TS1 for Si–Ge cleavage by HF in the SiGe cluster model Si(GeH<sub>3</sub>)(OH)F-GeH<sub>3</sub> in aqueous solution, 3 further explicit waters, etchant at 1 mol/L, associative path; at this point: Si-F forms and 2 H transfers by ωB97M-V/SMD//B3LYP-D4 → Si–Ge(leaving group) Wiberg bond index 0.92, intrinsic atomic orbital partial charge on the central silicon atom 1.19 e, partial charge on the leaving germanium from intrinsic atomic orbital analysis 0.16 e, Si-F Wiberg bond order (forming bond) 0.18
cubic Y<sub>2</sub>O<sub>3</sub>, Fe on the Y site (Fe<sub>Y</sub>), charge -1, spin 2, on the Y site with 6 O at a mean 2.28 Å, about Ci symmetry, nucleus: O with 1 Fe at 2.23 Å and 3 Y at 2.24 to 2.30 Å, 2.23 Å from the atom with the most spin, mean of 2 alike by hybrid DFT (HSE06) → isotropic part of the ¹⁷O hyperfine tensor -6.97 MHz, ¹⁷O dipolar hyperfine coupling T (A∥ = a<sub>iso</sub> + 2T) -1.26 MHz, e²qQ/h for ¹⁷O -1.82 MHz, nuclear quadrupole coupling asymmetry η 0.11, Voronoi atomic spin population ρ 0.042 electrons, spin-up minus spin-down s occupation in the atom's PAW sphere 0.003 electrons
a bilayer of WSSe (Se-W-S from the bottom) on WSSe (S-W-Se from the bottom) in AbA BcB stacking, under a vertical pressure of 2 GPa, sites lettered from the bottom, anions in capitals by rev-vdW-DF2 (remark: not checked against measurements) → VBM energy with the top-side vacuum level set to zero -5.824 eV, conduction band minimum relative to the top vacuum level -4.490 eV
antiparallel bilayer of GaSe-type AlS on HfS2 sliding from AbC AccA to AbC BaaB stacking, stacking order: bottom → top, anions: uppercase, in-plane lattices: strained to match by r2SCAN+rVV10 (remark: not checked against measurements) → interlayer sliding barrier for sliding away from AbC AccA stacking 17.18 meV per unit cell, energy barrier per interface area for sliding out of AbC AccA stacking 1.539 meV/Å^2, energy barrier to sliding out of AbC BaaB stacking 6.98 meV per unit cell, peak interlayer shear stress out of AbC AccA stacking 332 MPa